Computed values

- RhRuSnZn(1 0 0) surface (F-43m, no. 216), terminated by half a layer of ZnSn, with RuRh beneath: r2SCAN half the trace of the surface stress tensor (tensile positive) 1.6 N/m
- β-Zn2V2O7 (C2/m), (110) surface, ending in O over O and Zn: r2SCAN half the trace of the surface stress tensor (tensile positive) 2.5 N/m
- Y3Co (Pnma), (100) surface, ending in 2 Y over Co: r2SCAN half the trace of the surface stress tensor (tensile positive) 1.4 N/m
- CaSi3(1 0 1) surface (I4/mmm, no. 139), terminated by half a layer of Si, with Ca beneath: r2SCAN half the trace of the surface stress tensor (tensile positive) 0.5 N/m
- Mo3VZr2(01-12) surface (R-3m, no. 166), terminated by half a layer of VMo, with Zr beneath: r2SCAN half the trace of the surface stress tensor (tensile positive) 3.1 N/m
- hexagonal H3Pu(10-10) surface (P6_3/mmc, no. 194), terminated by half a layer of H, with PuH2 beneath: r2SCAN half the trace of the surface stress tensor (tensile positive) 0.8 N/m
- Al8Ge (I4/mmm), (110) surface, ending in half a plane of Al2Ge over 3 Al: r2SCAN half the trace of the surface stress tensor (tensile positive) 1.6 N/m
- O2Sc5(3 0 1) surface (C2/c, no. 15), O2Sc5-terminated, with O2Sc5 beneath: r2SCAN half the trace of the surface stress tensor (tensile positive) 1.4 N/m
- HfSe3(1 3 0) surface (Cmcm, no. 63), Se-terminated, with Se and HfSe beneath: r2SCAN+rVV10 half the trace of the surface stress tensor (tensile positive) 0.3 N/m
- FeS6Ta3(0001) surface (P6_322, no. 182), terminated by half a layer of Fe, with 3 S beneath: r2SCAN half the trace of the surface stress tensor (tensile positive) -0.3 N/m
- antiperovskite Co3CuN(1 1 1) surface, terminated by half a layer of N, with Co3Cu beneath: r2SCAN half the trace of the surface stress tensor (tensile positive) 1.9 N/m
- Ba2Bi2SSc2(1 0 1) surface (I4/mmm, no. 139), terminated by half a layer of ScS, with Ba beneath: r2SCAN+rVV10 half the trace of the surface stress tensor (tensile positive) 0.7 N/m